First-principles data

HISS gives V_O with added S near the a-SiO2/a-InGaZnO4 interface (6.4 Å into the a-InGaZnO4 from interface 1) (remark: one site in one model; one charge is only metastable; the glass itself may hold the carrier; includes a wider rearrangement of the stack; the same calculation in HSE06 missed its lab check) a transition level above valence band of amorphous InGaZnO4 (+2/+1) of 3.60 eV.